Simulation summary

[GGA-PBEsol] V3Zn [P4/mmm]: elastic stiffness c13 = 133.9 GPa, elastic stiffness c33 = 218.3 GPa, elastic stiffness c44 = 48.06 GPa, orientationally averaged unscreened plasma frequency = 4.504 eV, ab-plane unscreened plasma frequency = 4.801 eV, ħω_p,c = 3.843 eV
[GGA-PBEsol] SrSc₃Zn₂ intermetallic [P4/mmm, No. 123]: volume per atom = 23 Å³ per atom